First-principles data

We ran ωB97M-V//ωB97X-D3(BJ) on gaseous RhCp(CO)(NMe3)⁺ (cation of: carbonyl(cyclopentadienyl)(trimethylamine)rhodium) and found that its ground-state spin multiplicity is 2.
When gaseous Ag(iPrCp) is calculated with ωB97M-V//PBE0-D3(BJ), the ground-state spin multiplicity is 1.
When gaseous Mo(SiCl(OSiH3)2)Cl4 is calculated with ωB97M-V//ωB97X-D3(BJ), the ground-state spin multiplicity is 2.
When gaseous GeCl(OH) (name: chloro(hydroxo)germanium) is calculated with ωB97M-V//ωB97X-D3(BJ), the ground-state spin multiplicity is 1.
When gaseous CuF(dmap)⁻ (anion of: (1-dimethylamino-2-propoxo)fluorocopper) is calculated with ωB97M-V//ωB97X-D3(BJ), the ground-state spin multiplicity is 1.
We ran ωB97M-V//ωB97X-D3(BJ) on gaseous TiMe⁺ (cation of: methyltitanium) and found that its ground-state spin multiplicity is 3.
We ran ωB97M-V//ωB97X-D3(BJ) on gaseous Rh(MeCp)2⁺ (cation of: bis(methylcyclopentadienyl)rhodium) and found that its ground-state spin multiplicity is 1.
We ran ωB97M-V//ωB97X-D3(BJ) on gaseous Mo(PF3)2⁺ (cation of: bis(trifluorophosphine)molybdenum) (remark: a ground state's spin is unsure) and found that its ground-state spin multiplicity is 6.
When gaseous NiOI⁻ (anion of: iodooxonickel) is calculated with ωB97M-V//ωB97X-D3(BJ), the ground-state spin multiplicity is 3.
We ran ωB97M-V//PBE0-D3(BJ) on gaseous Ir(allyl)(C2H4)2 and found that its ground-state spin multiplicity is 1.
We ran ωB97M-V//ωB97X-D3(BJ) on gaseous Ir(PF3)3⁻ (anion of: tris(trifluorophosphine)iridium) and found that its ground-state spin multiplicity is 1.
When gaseous MoCpH2⁻ (anion of: (cyclopentadienyl)dihydridomolybdenum) is calculated with ωB97M-V//ωB97X-D3(BJ), the ground-state spin multiplicity is 5.
We ran ωB97M-V//ωB97X-D3(BJ) on gaseous MnF4⁻ (anion of: manganese tetrafluoride) and found that its ground-state spin multiplicity is 5.
We ran ωB97M-V//PBE0-D3(BJ) on gaseous Rh(EtCp)(chd) (chd: 1,3-cyclohexadiene) and found that its ground-state spin multiplicity is 1.
We ran ωB97M-V//ωB97X-D3(BJ) on gaseous TaMeCl⁻ (anion of: chloro(methyl)tantalum) (remark: a ground state's spin is unsure) and found that its ground-state spin multiplicity is 3.
We ran ωB97M-V//ωB97X-D3(BJ) on gaseous BiMe2⁺ (cation of: dimethylbismuth) and found that its ground-state spin multiplicity is 1.
We ran ωB97M-V//ωB97X-D3(BJ) on gaseous MnO2⁺ (cation of: manganese dioxide) (remark: a ground state's spin is unsure) and found that its ground-state spin multiplicity is 3.
We ran ωB97M-V//ωB97X-D3(BJ) on gaseous Ru(Me-amd)2(CO)⁻ (rearranged, anion of: carbonylbis(N,N'-dimethylacetamidinato)ruthenium) and found that its ground-state spin multiplicity is 2.
We ran ωB97M-V//PBE0-D3(BJ) on gaseous Pt(tfac)2 (tfac: trifluoroacetylacetonato) and found that its ground-state spin multiplicity is 1.
We ran ωB97M-V//ωB97X-D3(BJ) on gaseous Mo(CO)4(PF3)⁺ (cation of: tetracarbonyl(trifluorophosphine)molybdenum) and found that its ground-state spin multiplicity is 2.
We ran ωB97M-V//PBE0-D3(BJ) on gaseous Ga(dmap) (dmap: 1-dimethylamino-2-propoxo) and found that its ground-state spin multiplicity is 1.
When gaseous ZrH (name: zirconium monohydride) is calculated with ωB97M-V//ωB97X-D3(BJ) (remark: a ground state's spin is unsure), the ground-state spin multiplicity is 4.
When gaseous Ir(CH2CHCHCH2)Cp is calculated with ωB97M-V//PBE0-D3(BJ), the ground-state spin multiplicity is 1.
We ran ωB97M-V//ωB97X-D3(BJ) on gaseous Ir(hfac)(cod)⁺ (cation of: (1,5-cyclooctadiene)(hexafluoroacetylacetonato)iridium) and found that its ground-state spin multiplicity is 2.